DFT results

r2SCAN meta-GGA predicts that CsTl(NO3)2 (space group R3m, #160) has a mass density of 4.09 g/cc, an energy above the convex hull of competing phases of 17 meV/atom and an E_coh of 3.75 eV per atom.
r2SCAN meta-GGA gives Lu2RuPd (space group Fm-3m, #225) a mass density of 12.24 g/cc, an energy above the convex hull of competing phases of 43 meV/atom, an E_coh of 5.51 eV per atom and a total density of states (TDOS) at EF of 0.34 per eV per atom.